Simulation summary

PBEsol predicts that Ti4Pt4AlInSb2 (I-4) has a median energy of the optical transitions of 2.378 eV, an energy of mixing from Ti2Pt2InSb and Ti2Pt2AlSb in the I-42d structure of -1.558 meV/atom and a hole mass (harmonic mean over directions) of 0.910 m_e.
PET-OMat-S (machine-learned potential) predicts that monoclinic Sc$_{4}$Ag$_{2}$ZnCd (C2/m) has a volume of 20.5 Å³/atom.